HSE06+D3 predicts that CO2 [P42/mnm, No. 136] (under 4 GPa) has a volume strain εV of -21.78 %.
r2SCAN+D3(BJ) gives Na2La2SbCl5 [I4/mmm, No. 139] (under 0.5 GPa) a volume strain εV of -2.359 %.
HSE06+D3 predicts that nitronium nitrate (N2O5) (under 0.5 GPa) has a volume strain εV of -2.385 %.
hybrid DFT (HSE06) predicts that Zr3GeO8 [I-42m] (at 3 GPa) has a volume strain εV of -1.320 %.
DFT (r2SCAN) gives hexagonal ZrO [P-62m] (at 15 GPa) a volume strain εV of -6.067 %.
hybrid DFT (HSE06) predicts that stannite-type Ag2ZnSnS4 (under 1.5 GPa) has a volume strain εV of -2.402 %.
r2SCAN+D3(BJ) gives ZrTiSe2Te2 [P3m1, No. 156] (under 4.5 GPa) a volume strain εV of -10.41 %.
r2SCAN+D3(BJ) predicts that NbWZr2S8 [P3m1, No. 156] (under 0.5 GPa) has a volume strain εV of -1.272 %.
DFT (r2SCAN) gives CaRhCoP2 [I-4m2, No. 119] (under 4 GPa) a volume strain εV of -3.028 %.
DFT (r2SCAN) predicts that Ru2PtAl3 [P4/mmm, No. 123] (under 5 GPa) has a volume strain εV of -2.163 %.
HSE06+D3 predicts that GaBN2 [P-6m2, No. 187] (under 3 GPa) has a volume strain εV of -10.57 %.
DFT (r2SCAN) gives CoCuIn [I4mm, No. 107] (under 12 GPa) a volume strain εV of -6.646 %.
HSE06+D3 predicts that Xe [P63/mmc] (at 6 GPa) has a volume strain εV of -45.29 %.
DFT (r2SCAN) gives LaScAl2O6 [P4/mmm, No. 123] (under 6 GPa) a volume strain εV of -2.569 %.
r2SCAN+D3(BJ) gives FeCl2F6 [R-3, No. 148] (under 1.5 GPa) a volume strain εV of -5.780 %.
r2SCAN+D3(BJ) gives C7H10NO5P [P-1, No. 2] (under 2 GPa) a volume strain εV of -8.814 %.
DFT (r2SCAN) predicts that CsReCl6 [R-3m, No. 166] (under 2 GPa) has a volume strain εV of -10.51 %.
r2SCAN+rVV10 predicts that Nb3SnS5Se3 [P3m1, No. 156] (under 1.5 GPa) has a volume strain εV of -3.563 %.
DFT (PBEsol) predicts that Ti3Au2In [P4/mmm] (at 4 GPa) has a volume strain εV of -2.700 %.
HSE06+D3 gives MoSe2 [P-6m2, No. 187] (under 1.5 GPa) a volume strain εV of -3.834 %.
HSE06+D3 predicts that N [C2/m, No. 12] (under 2 GPa) has a volume strain εV of -21.43 %.
DFT (r2SCAN) gives BaLaTi2O6 [P4/mmm, No. 123] (under 15 GPa) a volume strain εV of -6.637 %.
DFT (r2SCAN) predicts that Hf5AlRh4 [P4/mmm, No. 123] (under 1.5 GPa) has a volume strain εV of -1.010 %.
r2SCAN+D3(BJ) gives Zr2TiVS8 [P-3m1, No. 164] (under 4 GPa) a volume strain εV of -7.891 %.